Simulation summary

SrMgTi$_2$O$_6$ (space group Fm-3m) | HSE06 | calculated band gap: 3.44 eV